Calculated properties

crystal & symmetry & functional & remark & enthalpy of formation [eV atom⁻¹] \\
\hline
Sc5N4 & R-3m & optB88-vdW & doubtful: it includes the strain energy of another functional's geometry & -2.03 \\
MnHf3O & Pm-3m & DFT-PBEsol & - & -0.94 \\
SnMgPAs & I2_12_12_1 & rMS-RPBEl & doubtful: it includes the strain energy of another functional's geometry & -0.33 \\
SrNbO3 & Imma & TM & doubtful: it includes the strain energy of another functional's geometry & -2.96 \\
ZnCa3O4 & I4/mmm & rSCAN & doubtful: it includes the strain energy of another functional's geometry & -2.79 \\
AlHf2B6 & P6/mmm & LDA+SOC & - & -0.69 \\
HgMg6S6Se & R3m & DFT (LDA) & doubtful: it includes the strain energy of another functional's geometry & -1.29 \\
Ba3P2S8 (barium tetrathiophosphate) & R-3m & WC & doubtful: it includes the strain energy of another functional's geometry & -1.27 \\
AgYPd2 & P4/mmm & DFT-r2SCAN & - & -0.62 \\
ordered AlAs0.6Sb0.4 & Imm2 & DFT (LDA) & doubtful: it includes the strain energy of another functional's geometry & -0.31 \\
CdPb3S4 & R-3m & DFT-r2SCAN & - & -0.69 \\
AlSiP & R3m & optB88-vdW & doubtful: it includes the strain energy of another functional's geometry & -0.45 \\